Computed values

1. MgGeO3 ilmenite: a calculation of effective masses (r2SCAN on HSE06's structure, without spin-orbit coupling) hole effective mass in the lightest direction 2.95 m0, highest hole effective mass in any crystal direction 4.95 m0, separation ΔE between the top valence band and the next lower band at the hole band edge 0.13 eV, minimum CB to CB+1 separation ΔE_min around the CBM 2.94 eV, smallest energy separation to the next band among states near the valence band maximum 0.01 eV
2. RaAu (Fm-3m, no. 225): anisotropic Eliashberg theory in PBEsol anisotropic Eliashberg Tc 0.0 K
3. ZnCrO4 (Cmcm, no. 63): hybrid DFT (HSE06) computed min. direct gap 3.38 eV
4. AcGaO3 (Cm, no. 8): DFT-PBEsol optical dielectric constant 4.32, lowest optical phonon frequency at Γ 109 1/cm, highest Γ-point phonon frequency including LO–TO splitting 710 1/cm, combined spectral width of the hyperbolic regions 403 1/cm, frequency of the softest polar mode 109 1/cm
5. rock-salt GaTe (Fm-3m): linear response in PBEsol dimensionless e-ph coupling constant 0.62
6. ZnInPO4 (Pna21): r2SCAN, of the electrons alone, at long wavelengths birefringence Δn 0.185, index of refraction (n) 1.956
7. LuAgS2 (I4_1md, no. 109): r2SCAN, of the electrons alone index of refraction (n) 2.641, birefringence Δn 0.132
8. Li6BAs3 (R-3c, no. 167): r2SCAN+D4 density ρ 2.79 g cm⁻³, decomposition energy (negative if stable) 149 meV/atom
9. AgBiS2 (C2/m): DFT (r2SCAN) density ρ 6.91 g cm⁻³, decomposition energy (negative if stable) 4 meV/atom, E_coh 3.08 eV per atom [experimental value: AgBiS2 (matildite, P-3m1): density = 6.9 g/cm³]
10. GeWO4 (P2/c): r2SCAN+D4 computed min. direct gap 2.41 eV
11. KAcSiSe4 (P2_1, no. 4): r2SCAN+rVV10, averaged at 300 K avg. mh* 0.64 m0
12. LuTh2Si6 (P6/mmm, no. 191): DFT (r2SCAN) maximum phonon frequency ω_max at the Gamma point (no NAC) 439 1/cm, lowest optical phonon frequency 63 1/cm, in-phase vibration frequency of Lu and its periodic replicas 78 1/cm